First-principles data

Task: estimate the DFT-r2SCAN result for Si at the fcc Cu Σ27(115)[1-10] symmetric tilt grain boundary (substituting on the most compressed Cu site, one solute atom per 1.00 nm²) (remark: this method missed its lab check).
Answer: segregation energy relative to a substitutional site in bulk Cu (negative = favorable segregation) -0.08 eV